First-principles data

[B3LYP-D4/C-PCM] second intermediate in the aqueous cleavage of the Si-O bond of SiF2-O in the ring SiF2O(SiH2O) (a cluster model of strained SiO2) by H3PO4, 3 further explicit waters, etchant at 1 mol/L, associative path; at this point: adduct: length of the Si–O bond to the leaving group = 1.692 Å
[B3LYP-D4/C-PCM] the first transition state in the aqueous cleavage of the Si-O bond of Si(OH)F2-OSi(OH)3 (a cluster model of SiO2) by water (helped by NH3), 3 further explicit waters, etchant at 1 mol/L, associative path; at this point: Si-O forms and H transfer: length of the Si–O bond to the leaving group = 1.660 Å, imag. freq. (abs. value) = 708 cm^-1, incipient Si–O bond length = 1.887 Å, angle of the bond being formed to the leaving-group bond = 91 degrees
[B3LYP-D4/C-PCM] first saddle point along the reaction coordinate for Si–O cleavage by H2F3⁻ in water (SiO2 modeled as a Si(OSiH3)3-OSiH3 cluster), 3 further explicit waters, etchant at 1 mol/L, associative path; at this point: Si-F forms: length of the Si–O bond to the leaving group = 1.644 Å, imag. freq. (abs. value) = 120 cm^-1, incipient Si–F bond length = 2.143 Å, angle of the bond being formed to the leaving-group bond = 81 degrees
[ωB97X-D3(BJ)] the gas-phase protolysis SiH3N(CH3)2 + CH3CH2OH → SiH3OCH2CH3 + HN(CH3)2: Si-O bond length in the first product (bond formed by the reaction) = 1.64 Å, Mayer bond order between the newly bonded Si and O atoms in the first product = 1.13, q_Si (Hirshfeld, product 1) = 0.38 e, H–N internuclear separation for the new bond in the second-listed product = 1.01 Å, BO_Mayer(H–N) of the new bond in product 2 = 0.98
[B3LYP-D4/C-PCM] first transition state in the aqueous cleavage of the Si-O bond of Si(OH)3-OH by HF, 4 further explicit waters, etchant at 1 mol/L, associative path; at this point: Si-F forms: length of the Si–O bond to the leaving group = 1.661 Å, imag. freq. (abs. value) = 181 cm^-1, incipient Si–F bond length = 2.262 Å, angle of the bond being formed to the leaving-group bond = 176 degrees
[B3LYP-D4/C-PCM] fourth intermediate in the aqueous cleavage of the Si-O bond of SiF3-OAl(OH)3⁻ (a cluster model of a silicate of Al) by H3PO4, 3 further explicit waters, etchant at 1 mol/L, associative path; at this point: adduct: length of the Si–O bond to the leaving group = 1.864 Å
[B3LYP-D4/C-PCM] TS3 for Si–O bond cleavage in Si(OH)3-OSi(OSiH3)3 (SiO2 cluster model) by aqueous HF2⁻, 3 further explicit waters, etchant at 1 mol/L, associative path; at this point: Si-O breaks: length of the Si–O bond to the leaving group = 2.191 Å, imag. freq. (abs. value) = 108 cm^-1
[B3LYP-D4/C-PCM] second transition state in the aqueous cleavage of the Si-O bond of SiF3-OSiH3 (a cluster model of SiO2) by NH2OH (by its O), 3 further explicit waters, etchant at 1 mol/L, associative path; at this point: H transfer: length of the Si–O bond to the leaving group = 1.634 Å, imag. freq. (abs. value) = 377 cm^-1
[B3LYP-D4/C-PCM] second intermediate in the aqueous cleavage of the Si-O bond of SiF3-OSn(OH)3 (a cluster model of a silicate of Sn) by HF with H3O⁺, 3 further explicit waters, etchant at 1 mol/L, its parts already together, associative path; at this point: adduct: length of the Si–O bond to the leaving group = 1.698 Å
[B3LYP-D4/C-PCM] second intermediate in the aqueous cleavage of the Si-O bond of Si(CF3)(OH)2-OSiH3 (a cluster model of a low-k film or a silane's monolayer) by HF2⁻, 3 further explicit waters, etchant at 1 mol/L, associative path; at this point: adduct: length of the Si–O bond to the leaving group = 1.923 Å, new-bond length d(Si–F) = 1.648 Å, angle of the new bond relative to the bond to the leaving group = 84 degrees
[B3LYP-D4/C-PCM] first saddle point along the reaction coordinate for Si–O cleavage by HF2⁻ in water (SiO2 modeled as a Si(OH)2F-OSiH3 cluster), 2 further explicit waters, etchant at 1 mol/L, associative path; at this point: Si-F forms: length of the Si–O bond to the leaving group = 1.638 Å, imag. freq. (abs. value) = 145 cm^-1, incipient Si–F bond length = 2.170 Å, angle of the bond being formed to the leaving-group bond = 82 degrees
[B3LYP-D4/C-PCM] second intermediate in the aqueous cleavage of the Si-O bond of Si(OH)3-OAs(OH)2 (a cluster model of arsenic-doped oxide) by H2F3⁻, 3 further explicit waters, etchant at 1 mol/L, associative path; at this point: adduct: length of the Si–O bond to the leaving group = 1.948 Å, new-bond length d(Si–F) = 1.687 Å, angle of the new bond relative to the bond to the leaving group = 178 degrees
[B3LYP-D4/C-PCM] first transition state for Si–O bond cleavage in Si(OH)2F-OSiH3 (SiO2 cluster model) by H3PO4 in water, 4 further explicit waters, etchant at 1 mol/L, associative path; at this point: Si-O forms: length of the Si–O bond to the leaving group = 1.617 Å, imag. freq. (abs. value) = 146 cm^-1, incipient Si–O bond length = 2.251 Å, angle of the bond being formed to the leaving-group bond = 83 degrees
[B3LYP-D4/C-PCM] fourth intermediate in the aqueous cleavage of the Si-O bond of SiF3-OSi(NH2)3 (a cluster model of silicon oxynitride) by H3PO4, 3 further explicit waters, etchant at 1 mol/L, associative path; at this point: adduct: length of the Si–O bond to the leaving group = 1.968 Å
[B3LYP-D4/C-PCM] transition state of the first step in aqueous-phase Si-O cleavage of the SiO2 model compound Si(OSiH3)(OH)2-OSiH3 by F⁻, 4 further explicit waters, etchant at 1 mol/L, associative path; at this point: Si-F forms: length of the Si–O bond to the leaving group = 1.672 Å, imag. freq. (abs. value) = 152 cm^-1, incipient Si–F bond length = 2.160 Å, angle of the bond being formed to the leaving-group bond = 176 degrees